Simulation summary

Formula	Symmetry	System	Theory	Remark	Result
ZnO	-	lithium–hydrogen defect pair (Li(Zn)–H(i)), charge 0, atom: O with 1 H at 0.97 Å and 3 Zn at 2.04 Å, 1.0 Å from the defect	PBEsol ΔSCF on r2SCAN geometries	such values missed their lab check	binding-energy shift of the O 1s photoemission peak from its position in the defect-free material 1.82 eV
gaseous CHF2CHF⁻	-	singlet, in loosely held pieces, anion of: 1,2,2-trifluoroethyl radical	ωB97X-D3(BJ)	-	algebraically smallest Hirshfeld charge of an individual fluorine atom -0.66 e; most positive fluorine Hirshfeld atomic charge -0.12 e
GaHBr + Br channel of gas-phase GaHBr2 dissociation	-	-	B2GP-PLYP-D3(BJ)//ωB97X-D3(BJ)	not checked against measurements	D_0 3.73 eV
baddeleyite-type HfO2	-	indium replacing hafnium (In(Hf)), in the growth that favours it most, with chemical potentials relative to the elements of -2.98 eV for In and -9.21 eV for Hf	r2SCAN with HSE06 band edges	not checked against measurements	ΔEf(q = +1) with the Fermi energy at the VBM 1.35 eV; ΔEf(q = -1) with the Fermi energy at the VBM 2.90 eV; ΔEf(q = -3) with the Fermi energy at the VBM 14.43 eV; formation energy with the Fermi level at midgap 0.06 eV
clean Cu(111)	-	RuO4 adsorbed on a full inhibitor layer of acetylacetone (enol) (bound by Hacac → C5H7O2* + ½ H2; 2.7 per nm²), 1.48 nm² cell	r2SCAN+rVV10	the inhibitors move aside, over an unknown barrier	d_min(O_molecule–Cu_surface) 1.98 Å; elevation of the precursor's Ru above the highest non-hydrogen atom of the undisturbed layer -1.1 Å; net QTAIM (Bader) charge of the adsorbed species -2.18 e
(0001)-oriented wurtzite Al0.67Sc0.33N between short-circuited titanium-terminated TiN(111) electrodes	-	8 cation planes thick, ordered alloy with zigzag chains of the rarer cation, rock-salt TiN strained to fit the film, single domain, with 1/3 N added for each outermost cation at its top interface, at the top electrode	RPBE on r2SCAN+rVV10 geometries	the same calculation in r2SCAN+rVV10 missed its lab check; the electrode is strained by up to 5.6%; an interface reacted; carriers spilled into the film in r2SCAN+rVV10, so barriers and fields reflect a pinned band edge, not the interface; includes any change in the interface's bonding	electron barrier change ΔΦn upon polarization switching (away from the electrode minus toward it) -1.84 eV
HCOOH adsorbed on Ir(111)	-	-	rev-vdW-DF2	this method missed its lab check	E_ads (negative if bound) -0.74 eV; energy of formation from H2O(g), CH4(g) and H2(g) 1.23 eV
amorphous InGaZnO4	-	In atom (with a share of the trapped electrons; neighbours O at 2.07 and 2.19 Å; nearest metal Zn at 2.67 Å; 1.97 Å from the defect) at an O vacancy holding one H (charge -1; as H on metal; the missing O was bonded to 3 In and 1 Zn; nearest metals Zn at 1.6 Å, In at 2.0 Å, In at 2.3 Å, In at 2.5 Å and Ga at 3.6 Å)	LAK on r2SCAN geometries	such values missed their lab check, which had only other elements; a learned potential made the glass; metals trap two of the electrons, and in HSE06 such forms are almost never as stable as charge +1; the sign means little, as η is near 1	C_Q (e²qQ/h) of ¹¹⁵In 526 MHz; electric field gradient asymmetry parameter 0.97
the gas-phase ion-pair formation e⁻ + NbOCl2 → NbCl2⁺ + O⁻ + e⁻	-	-	r2SCAN-D4//ωB97X-D3(BJ)	not checked against measurements	0 K thermochemical limit for the reaction 13.96 eV
H-Si(110) surface with each top Si atom singly terminated	-	etch step (*Si)(*SiH)2SiH + HF(g) + HF(g) → (*Si)(*SiH)2SiF + HF(g) + H2(g) (HF replacing H, with a second HF as the proton's relay), 1.25 nm² cell	HSE06-D3(BJ)//r2SCAN+rVV10	not checked against measurements	pre-reaction coadsorption energy of the two molecules (negative values indicate binding) -0.47 eV; net energy change from isolated reactants to isolated products -0.82 eV; ΔE_rxn from isolated reactants to adsorbed products (before desorption) -1.15 eV; total desorption energy of the two gaseous products 0.33 eV
S_ad on free-standing ML 2H-MoS2	-	-	dielectric-dependent range-separated hybrid r2SCAN	depends on the cell's size; a charge is only barely stable; such values missed their lab check	donor level (+/0) above Ev 0.08 eV; donor level (+/0) below Ec 2.68 eV; ε(+1/0) − E_vac -6.58 eV
aqueous oxidation of the Si-H bond of Si(OSiH3)2(SiH3)-H (a cluster model of silicon's native oxide) by H2O2	-	3 further explicit waters, etchant at 1 mol/L, multistep oxidation	ωB97M-V/C-PCM//B3LYP-D4	this method missed its lab check; the change with temperature is unreliable	decadic logarithm of the Eyring–Polanyi rate per bond in s⁻¹ at 80 °C with etchant at 1 mol dm⁻³ -6.9
α-Al2O3 (0001) (hydroxylated, bridging OH: 15.3 nm⁻²)	-	surface O atom (bonded to 2 H and 2 Al; donating 3 H bonds to O; level with the adsorbate-free surface's top heavy atom) beside reacted hexafluoroacetylacetone (enol) (split into C5HF6O2 (with no bond to the surface) and H (on O)), coverage 0.73 per nm²	r2SCAN on r2SCAN+rVV10 geometries	other products may be lower	Bader atomic charge q(O) in the electronic ground state -1.48 e; Bader charge on O in the core-hole state, including the charge of the hole -0.98 e
gas-phase reaction SnCl2 + H2O → SnCl(OH) + HCl	-	-	ωB97M(2)//ωB97M-V	not checked against measurements; the saddle lies below the separated products; the barrier from the reactants' complex may be much higher	ΔH^‡ at 298 K for one step, referenced to isolated reactants 23.5 kJ/mol
aqueous reaction HOOCCOOH + Ti(OH)3(NHTi(OH)3) → Ti(OH)3(OC(O)(C(O)(OH))) + Ti(OH)3(NH2)	-	undissociated molecules at 1 mol/L in pure water, no explicit solvent	ωB97M-V/SMD//B3LYP-D4	checked against only a few measurements	Gibbs free energy of reaction at 25 °C -78.4 kJ/mol; Eel(products) − Eel(reactants) -69.7 kJ/mol
alpha-quartz SiO2	P3221	B on Si's site next to Ga on Si's site, charge -1, spin 1/2, about C1 symmetry, nucleus: Ga with 4 O at 1.78 to 1.91 Å, part of the defect, 1.91 Å from the atom with the most spin	r2SCAN on HSE06 geometries	-	CQ(⁶⁹Ga) 27.4 MHz; N↑ − N↓ in the atom's Voronoi cell -0.005 electrons
reaction Ni(CO)3(NH3)(g) + e⁻ → Ni(CO)3⁻(g) + NH3(g)	-	-	PBE0-D3(BJ)//ωB97X-D3(BJ)	not checked against measurements	0 K thermochemical limit for the reaction -0.60 eV
CCHCHCHCH(C)O* + O* -> CCHCCHCH(C)O* + OH* on Ru (10-15)	-	-	r2SCAN+rVV10//rev-vdW-DF2	the same calculation in rev-vdW-DF2 missed its lab check; a much lower path may exist	ΔE‡ from the separately adsorbed reactants 2.18 eV
*MoI4 + *SiCl3 → *MoI3 + *SiCl3I on Si-terminated Mo3Si(110)	-	-	r2SCAN+rVV10//rev-vdW-DF2	the same calculation in rev-vdW-DF2 missed its lab check	ΔE‡ from the separately adsorbed reactants 0.65 eV
gas-phase dissociative electron attachment e⁻ + ZnEt(OEt) → Zn(OEt) + C2H5⁻	-	-	CCSD(T)//ωB97X-D3(BJ)	not checked against measurements	0 K thermochemical limit for the reaction 3.30 eV
gas-phase dissociative ionization e⁻ + ZrCpMe3 → ZrMe3⁺ + Cp + 2 e⁻	-	-	r2SCAN-D4//ωB97X-D3(BJ)	not checked against measurements	0 K thermochemical limit for the reaction 10.47 eV
single Rh adatom at an A-type step on Rh(111)	-	-	transition-state theory on PBEsol	the same calculation in r2SCAN+rVV10 missed its lab check on barriers; only a scale, as the barrier is under 3 kT	per-path rate constant for adatom hopping on the terrace at 400 °C 1.2e+11 s⁻¹
Ga-doped wurtzite Al0.75Sc0.25N with Ga on 16.7% of cation sites	-	(0001) film at +2% biaxial strain, one quasi-random Al28Sc12Ga8N48 cell	HSE06 on r2SCAN+rVV10 geometries	this method missed its lab check	calculated energy band gap (counting any defect levels) 4.40 eV
[Hg(NH3)4]²⁺(aq) + NH3(aq) ⇌ [Hg(NH3)5]²⁺(aq)	-	-	PBE0-D3(BJ)/SMD//B3LYP-D4 with no outer waters	the same calculation in ωB97M-V/SMD missed its lab check; the method's mean absolute error on like measurements is 8.8 log units	log10 of the complex formation constant at 25 °C -1.6